Computed values

formula  space group  case  method  remark  result
Ge4SPoTe2  Fmm2  -  r2SCAN meta-GGA  doubtful  hole effective mass (harmonic mean over directions) 0.140 mₑ
CdTiSO6  P-31c, #163  -  GGA-PBEsol  -  hole effective mass (harmonic mean over directions) 1.475 mₑ; GH 56.80 GPa; VRH Young's modulus 150.6 GPa; stiffness matrix element C11 309.3 GPa; stiffness matrix element C12 173.0 GPa
GeCl3F3Si  C2/m, #12  P = 3 GPa  DFT-LDA  -  hole effective mass (harmonic mean over directions) 1.326 mₑ
BeCd5Te6  P3m1, #156  -  r2SCAN meta-GGA  -  hole effective mass (harmonic mean over directions) 0.285 mₑ
ordered Cd0.25Hg0.25Zn0.5Se0.125S0.875  Pm, #6  -  r2SCAN meta-GGA  -  hole effective mass (harmonic mean over directions) 0.354 mₑ
C14H24Pb2  C2/m  -  HISS  doubtful  hole effective mass (harmonic mean over directions) 2.852 mₑ
SiAsS3  C2/m, #12  -  LDA (VWN)  -  hole effective mass (harmonic mean over directions) 1.077 mₑ
RbBrCl2  R-3m, #166  (0001) plane strained biaxially by -2%  GGA-PBEsol  -  hole effective mass (harmonic mean over directions) 1.678 mₑ; strain-induced change in total energy 3.743 meV per atom; mean in-plane stress σ∥ (positive = tensile) -0.746 GPa
C18H10Cl2O2S2  P-1, #2  -  vdW-DF-cx  doubtful  hole effective mass (harmonic mean over directions) 7.321 mₑ
ordered Mg0.25Zn0.75S0.25Te0.75  Amm2, #38  under uniaxial strain of +2% in the [100] direction, other dimensions fixed  GGA-PBEsol  -  hole effective mass (harmonic mean over directions) 0.388 mₑ; strain-induced change in total energy 2.326 meV per atom; σ (uniaxial, tension positive) 1.487 GPa
ordered Cd0.4Mg0.6S0.6Se0.4  Imm2, #44  -  GGA-PBEsol  -  hole effective mass (harmonic mean over directions) 0.465 mₑ
Zn2BeCd3Se6  P3m1, #156  -  LMBJ  -  hole effective mass (harmonic mean over directions) 0.545 mₑ